Within DFT-HSE06, monoclinic Sr2YWO6 (C2/m) is found to have a calculated least direct gap of 1.31 eV.
Within DFT-HSE06, monoclinic KGdSiTe4 (P21) is found to have a calculated least direct gap of 1.82 eV and a calculated band gap with spin-orbit coupling of 1.58 eV.
rhombohedral NaDySeS (R3m) was studied in DFT-HSE06 (remark: 4f levels left out), where its calculated least direct gap equals 3.74 eV.
tetragonal Hg2IrF6 (P42/mnm) was studied in DFT-HSE06, where its calculated least direct gap equals 1.92 eV.
Within DFT-HSE06, monoclinic Bi2FeTiO6 (P21/c) is found to have a calculated least direct gap of 2.36 eV and a calculated band gap with spin-orbit coupling of 2.01 eV.
Within r²SCAN+rVV10, triclinic C20H20MnN6O10 (P-1) is found to have a calculated least direct gap of 0.28 eV.
monoclinic BaSnS2 (Pm) was studied in DFT-HSE06, where its calculated least direct gap equals 1.32 eV, its calculated band gap with spin-orbit coupling equals 1.24 eV and its calculated least direct gap with spin-orbit coupling equals 1.26 eV. As measured, BaSnS2 (monoclinic, P21/c) has a band gap of 2.4 eV.
Within DFT-HSE06, triclinic RbAgAuCl6 (P1) is found to have a calculated least direct gap of 1.66 eV and a calculated band gap with spin-orbit coupling of 1.54 eV.
Within DFT-r2SCAN, monoclinic Tl2MnTi2S6 (C2/m) is found to have a calculated least direct gap of 0.53 eV and a calculated band gap with spin-orbit coupling of 0.40 eV.
orthorhombic Rb2Mg3S4 (Ibam) was studied in DFT-HSE06, where its calculated least direct gap equals 4.42 eV and its calculated band gap with spin-orbit coupling equals 4.31 eV.
monoclinic Tl5PuTe4 (C2/m) was studied in DFT-HSE06, where its calculated least direct gap equals 0.81 eV.
Within DFT-r2SCAN, FrIrTeO6 (Imma) is found to have a calculated least direct gap of 0.37 eV.
SrGeF6 (Fm-3m) was studied in DFT-HSE06, where its calculated least direct gap equals 8.69 eV and its calculated band gap with spin-orbit coupling equals 8.68 eV.
cubic Pb2Cm2O7 (Fd-3m) was studied in DFT-HSE06, where its calculated least direct gap equals 1.85 eV.
triclinic C9H12ClN3O4 (P-1) was studied in DFT-HSE06, where its calculated least direct gap equals 3.39 eV and its calculated band gap with spin-orbit coupling equals 3.24 eV.
triclinic NaHS4 (P-1) was studied in DFT-HSE06, where its calculated least direct gap equals 1.77 eV and its calculated band gap with spin-orbit coupling equals 1.76 eV.
triclinic SrAgBr6 (P-1) was studied in DFT-HSE06, where its calculated least direct gap equals 1.14 eV.
monoclinic Na3Y2ScTe6 (C2/m) was studied in DFT-HSE06, where its calculated least direct gap equals 2.39 eV, its calculated band gap with spin-orbit coupling equals 1.36 eV and its calculated least direct gap with spin-orbit coupling equals 2.22 eV.
Within DFT-HSE06, CaFe2I8 (C2/m) is found to have a calculated least direct gap of 2.12 eV and a calculated band gap with spin-orbit coupling of 2.00 eV.
Within DFT-HSE06, NaMgScBr6 (P-31c) is found to have a calculated least direct gap of 4.56 eV, a calculated band gap with spin-orbit coupling of 4.40 eV and a calculated least direct gap with spin-orbit coupling of 4.42 eV.
Within DFT-HSE06, monoclinic IrWTe4 (Cm) is found to have a calculated least direct gap of 0.72 eV.
Within DFT-HSE06, rhombohedral Cm2SeF4 (R-3m) is found to have a calculated least direct gap of 4.38 eV and a calculated band gap with spin-orbit coupling of 4.02 eV.
tetragonal SrTe3 (P-421m) was studied in DFT-HSE06, where its calculated least direct gap equals 1.51 eV, its calculated band gap with spin-orbit coupling equals 1.26 eV and its calculated least direct gap with spin-orbit coupling equals 1.34 eV.
trigonal TlNiPuF6 (P-31c) was studied in DFT-HSE06, where its calculated least direct gap equals 3.86 eV.
Eu2Be2GeO7 (P-421m) was studied in DFT-HSE06, where its calculated least direct gap equals 3.35 eV.
Within DFT-HSE06, triclinic Al(NO3)(SeO4)·7H2O (P-1) is found to have a calculated least direct gap of 5.93 eV and a calculated band gap with spin-orbit coupling of 5.90 eV.
Within DFT-HSE06, tetragonal Na4UMo4O16 (I41/a) is found to have a calculated least direct gap of 3.02 eV.
Within DFT-HSE06, M-Nb2O5 is found to have a calculated least direct gap of 3.29 eV and a calculated band gap with spin-orbit coupling of 2.86 eV. In the lab, Nb2O5 (U3O8 type) shows a band gap of 3.3 eV. In the lab, Nb2O5 (orthorhombic, Pbam) shows a band gap of 3.5 eV.
monoclinic CuS3O9 (Cc) was studied in DFT-HSE06, where its calculated least direct gap equals 3.95 eV.
RbLiZnBr4 (P21/m) was studied in DFT-HSE06, where its calculated least direct gap equals 4.75 eV and its calculated band gap with spin-orbit coupling equals 4.70 eV.
Within r²SCAN+rVV10, monoclinic YCuSnSe3 (P21/m) is found to have a calculated least direct gap of 1.23 eV and a calculated band gap with spin-orbit coupling of 1.15 eV.
Within DFT-HSE06, CsGeSbBr6 (P312) is found to have a calculated least direct gap of 3.53 eV, a calculated band gap with spin-orbit coupling of 3.33 eV and a calculated least direct gap with spin-orbit coupling of 3.39 eV.